Simulation summary

free-standing TiO$_2$(101) thin film (rutile, P42/mnm, 6 cation layers), 2×1 cell, with 2 HF taken up on each face per 50 Å² cell by r2SCAN+rVV10 (remark: not checked against measurements; these methods wrongly put other TiO2 phases below rutile) => 0 K formation energy E$_f$ relative to bulk rutile (P42/mnm) and HF(g) 41.8 meV per cation